Formula & System & Functional & Remark & Result \\
\hline
a-In$_2$O$_3$ & In atom (bonded to 5 O; 3.90 Å from the defect) at an O vacancy (charge 0; the missing O was bonded to 3 In; nearest metals In at 1.9 Å, In at 2.4 Å, In at 3.1 Å, In at 3.7 Å and In at 3.8 Å) & HSE06 on r²SCAN geometries & such values missed their lab check, which had only other elements; a learned potential made the glass; the structure isn't a minimum in HSE06; it may ionize in a larger cell; includes a lasting rearrangement of the glass & ¹¹⁵In quadrupolar coupling constant C_Q -243 MHz \\
a-InGaZnO$_4$ & In atom (bonded to 6 O; 2.78 Å from the defect) at interstitial H (charge +1; as a hydroxyl; nearest metals Zn at 2.2 Å, In at 2.6 Å, Ga at 2.7 Å, In at 2.8 Å and Ga at 2.9 Å) & r2SCAN meta-GGA & such values missed their lab check, which had only other elements; a learned potential made the glass & ¹¹⁵In quadrupolar coupling constant C_Q 106 MHz; η$_Q$ 0.59 \\
amorphous In-Ga mixed oxide with a molar In-to-Ga ratio of 1:1 & In atom (with a share of the trapped electrons; neighbours O at 2.10, 2.15, 2.19 and 2.30 Å; nearest metal In at 2.91 Å; 2.0 Å from the defect) at an O vacancy holding one H (charge -1; as H on metal; the missing O was bonded to 3 In and 1 Ga; nearest metals In at 2.0 Å, Ga at 2.1 Å, In at 2.2 Å, In at 2.4 Å and Ga at 3.2 Å) & r2SCAN meta-GGA & such values missed their lab check, which had only other elements; a learned potential made the glass; it may ionize in a larger cell; metals trap two of the electrons, and in HSE06 such forms are almost never as stable as charge +1 & ¹¹⁵In quadrupolar coupling constant C_Q 180 MHz; η$_Q$ 0.67 \\
amorphous InGaZnO_x (In/Ga/Zn molar ratio 2/1/1) & In atom (bonded to 5 O at 2.08 to 2.24 Å), quenched, defect-free, sample ID 4 & HSE06 on r²SCAN geometries & such values missed their lab check, which had only other elements; a learned potential made the glass & ¹¹⁵In quadrupolar coupling constant C_Q 373 MHz \\
amorphous InGaZnO_x (In/Ga/Zn molar ratio 5/1/6) & In atom (bonded to 5 O; to 6 O without the defect; 2.53 Å from the defect) at an O vacancy (charge +2; the missing O was bonded to 4 In; nearest metals In at 1.7 Å, In at 2.1 Å, In at 2.3 Å, In at 2.5 Å and Zn at 3.2 Å) & HSE06 on r²SCAN geometries & such values missed their lab check, which had only other elements; a learned potential made the glass; includes a lasting rearrangement of the glass & ¹¹⁵In quadrupolar coupling constant C_Q -102 MHz \\
amorphous In-Ga-Zn oxide (In:Ga:Zn = 2:1:3) & In atom (bonded to 7 O; 3.86 Å from the defect) at interstitial H (charge -1; as H on metal; nearest metals Zn at 1.6 Å, Zn at 1.9 Å, Zn at 2.1 Å, Zn at 2.3 Å and Zn at 3.0 Å) & HSE06 on r²SCAN geometries & such values missed their lab check, which had only other elements; a learned potential made the glass; usually not the lowest form at this charge & ¹¹⁵In quadrupolar coupling constant C_Q 208 MHz \\
amorphous InGaZnO_x (In/Ga/Zn molar ratio 3/1/1) & In atom (bonded to 6 O; 3.51 Å from the defect) at an O vacancy holding two H (charge 0; as two H on metals; the missing O was bonded to 1 In and 3 Zn; nearest metals Zn at 1.9 Å, Zn at 2.1 Å, In at 2.1 Å, Zn at 2.8 Å and Zn at 3.3 Å) & HSE06 on r²SCAN geometries & such values missed their lab check, which had only other elements; a learned potential made the glass & ¹¹⁵In quadrupolar coupling constant C_Q 220 MHz \\
amorphous InGaZnO_x (In/Ga/Zn molar ratio 10/1/1) & In atom (bonded to 5 O; 3.69 Å from the defect) at interstitial H (charge +1; as a hydroxyl; nearest metals In at 2.6 Å, In at 2.6 Å, In at 3.0 Å, In at 3.1 Å and In at 3.2 Å) & r2SCAN meta-GGA & such values missed their lab check, which had only other elements; a learned potential made the glass; includes a lasting rearrangement of the glass & ¹¹⁵In quadrupolar coupling constant C_Q 303 MHz; η$_Q$ 0.65 \\
amorphous In-Ga-Zn oxide (In:Ga:Zn = 4:1:1) & In atom (neighbours O at 2.11, 2.13, 2.15, 2.22 and 2.27 Å; H at 1.82 Å; nearest metal Zn at 3.17 Å; 1.82 Å from the defect) at interstitial H (charge -1; as H on metal; nearest metals In at 1.8 Å, In at 2.1 Å, Zn at 2.2 Å, Zn at 2.8 Å and Ga at 3.0 Å) & HSE06 on r²SCAN geometries & such values missed their lab check, which had only other elements; a learned potential made the glass; the structure isn't a minimum in HSE06; usually not the lowest form at this charge & ¹¹⁵In quadrupolar coupling constant C_Q 226 MHz; η$_Q$ 0.44 \\
amorphous In-Ga-Zn oxide (In:Ga:Zn = 4:2:3) & In atom (bonded to 6 O; 3.51 Å from the defect) at interstitial H (charge +1; as a hydroxyl; nearest metals Zn at 2.3 Å, Zn at 2.4 Å, Zn at 2.4 Å, In at 2.5 Å and Ga at 3.0 Å) & LAK on r²SCAN geometries & such values missed their lab check, which had only other elements; a learned potential made the glass & ¹¹⁵In quadrupolar coupling constant C_Q 290 MHz \\
amorphous In-Ga-Zn oxide (In:Ga:Zn = 5:1:3) & In atom (bonded to 4 O; to 5 O without the defect; 2.56 Å from the defect) at an O vacancy holding two H (charge 0; as two H on metals; the missing O was bonded to 3 In and 1 Zn; nearest metals In at 1.9 Å, In at 2.5 Å, In at 2.5 Å, Zn at 2.6 Å and In at 3.6 Å) & LAK on r²SCAN geometries & such values missed their lab check, which had only other elements; a learned potential made the glass & ¹¹⁵In quadrupolar coupling constant C_Q -293 MHz \\
amorphous In-Ga mixed oxide with a molar In-to-Ga ratio of 1:5 & In atom (bonded to 6 O at 2.06 to 2.54 Å), quenched, defect-free, sample ID 1 & HSE06 on r²SCAN geometries & such values missed their lab check, which had only other elements; a learned potential made the glass & ¹¹⁵In quadrupolar coupling constant C_Q -268 MHz \\
amorphous In-Ga oxide (In:Ga = 2:1) & In atom (bonded to 5 O; 2.87 Å from the defect) at an O vacancy holding one H (charge -1; as H on metal; the missing O was bonded to 2 In and 1 Ga; nearest metals In at 1.4 Å, In at 1.9 Å, Ga at 2.2 Å, In at 3.4 Å and In at 3.4 Å) & LAK on r²SCAN geometries & such values missed their lab check, which had only other elements; a learned potential made the glass; metals trap two of the electrons, and in HSE06 such forms are almost never as stable as charge +1 & ¹¹⁵In quadrupolar coupling constant C_Q 285 MHz \\
amorphous In-Zn mixed oxide with a molar In-to-Zn ratio of 1:1 & In atom (bonded to 5 O and 1 H; to 6 O without the defect; 2.44 Å from the defect) at an O vacancy holding one H (charge +1; as H on metal; the missing O was bonded to 3 In and 1 Zn; nearest metals In at 2.0 Å, In at 2.3 Å, In at 2.5 Å, Zn at 2.6 Å and Zn at 2.6 Å) & LAK on r²SCAN geometries & such values missed their lab check, which had only other elements; a learned potential made the glass & ¹¹⁵In quadrupolar coupling constant C_Q -354 MHz \\
amorphous In-Ga mixed oxide with a molar In-to-Ga ratio of 3:1 & In atom (bonded to 5 O at 2.06 to 2.27 Å), quenched, defect-free, sample ID 2 & r2SCAN meta-GGA & such values missed their lab check, which had only other elements; a learned potential made the glass & ¹¹⁵In quadrupolar coupling constant C_Q -273 MHz; η$_Q$ 0.49 \\
amorphous In-Ga-Zn oxide (In:Ga:Zn = 2:2:1) & In atom (neighbours O at 2.11, 2.12, 2.17, 2.34 and 2.39 Å; H at 1.89 Å; nearest metal Zn at 2.94 Å; 1.89 Å from the defect) at interstitial H (charge -1; as H on metal; nearest metals In at 1.9 Å, In at 2.0 Å, In at 2.2 Å, Zn at 2.9 Å and Ga at 3.2 Å) & r2SCAN meta-GGA & such values missed their lab check, which had only other elements; a learned potential made the glass; usually not the lowest form at this charge & ¹¹⁵In quadrupolar coupling constant C_Q -173 MHz; η$_Q$ 0.60 \\